- Heusler LuCu$_2$In (Fm$\bar{3}$m, #225), at 5 GPa: PET-MAD-S 1.6 (machine-learned potential) softest optical mode frequency at q = 0 (negative if unstable) 133.2 cm⁻¹